Computed values

amorphous Si30B8O72 (borosilicate glass, 4 B : 15 Si), one N2 molecule, at one cell's bottleneck, in a ring of 8 Si, 2 B and 10 O atoms, centred 1.86 Å from the nearest atom of the undisturbed glass, closest contact N to O 2.54 Å by transition-state theory on r²SCAN+rVV10 (remark: not checked against measurements; the glass is a bond-switching model; may hold only below about 10^5 Pa; uncertain by an order of magnitude or more; a real film may be far more permeable) -> log10(P in mol/m/s/Pa) for the given cell, dilute-gas regime, 25 °C -33.8
Ga2O3 glass, one N2 molecule, at one cell's bottleneck, in a ring of 5 Ga and 5 O atoms, centred 1.44 Å from the nearest atom of the undisturbed glass, closest contact N to Ga 2.26 Å by transition-state theory on r²SCAN+rVV10 (remark: not checked against measurements; a learned potential made the glass; bonds of the glass change; for the intact gas, which may also react with the glass; a lower path may be missing; uncertain by an order of magnitude or more; a real film may be far more permeable) -> log10(P in mol/m/s/Pa) for the given cell, dilute-gas regime, 25 °C -81.5, log10(P in mol/m/s/Pa) for the given cell, dilute-gas regime, 200 °C -57.2, log10(P in mol/m/s/Pa) for the given cell, dilute-gas regime, 400 °C -44.8
amorphous LaAlO3, one He atom, at one cell's bottleneck, in a ring of 3 Al, 1 La and 4 O atoms, centred 2.04 Å from the nearest atom of the undisturbed glass, closest contact He to O 2.20 Å by transition-state theory on r²SCAN+rVV10 (remark: not checked against measurements; a learned potential made the glass; uncertain by an order of magnitude or more; a real film may be far more permeable) -> log10(P in mol/m/s/Pa) for the given cell, dilute-gas regime, 25 °C -32.6, log10(P in mol/m/s/Pa) for the given cell, dilute-gas regime, 200 °C -25.5, log10(P in mol/m/s/Pa) for the given cell, dilute-gas regime, 400 °C -22.0
amorphous GeS2, one N2 molecule, at one cell's bottleneck, centred 2.45 Å from the nearest atom of the undisturbed glass, closest contact N to S 3.10 Å by transition-state theory on r²SCAN+rVV10 (remark: not checked against measurements; a learned potential made the glass; the top is approximate, as no saddle converged; uncertain by an order of magnitude or more; a real film may be far more permeable) -> log10(P in mol/m/s/Pa) for the given cell, dilute-gas regime, 25 °C -23.6, log10(P in mol/m/s/Pa) for the given cell, dilute-gas regime, 200 °C -20.3, log10(P in mol/m/s/Pa) for the given cell, dilute-gas regime, 400 °C -18.5